Compound  Symmetry  Theory  Unscreened Drude ħω_p [eV]  Unscreened plasma energy (minimum over polarisation directions) [eV]  Lowest plasmon energy [eV]  LSPR quality factor −ε′/ε″ (λ = 633 nm)  Total solar absorptance of an opaque surface [%]  Visible light transmittance of a 10 nm film [%]
Pd2SnGe  Pmn2_1  DFT (r2SCAN)  4.93  4.57  15.67  0.04  39  18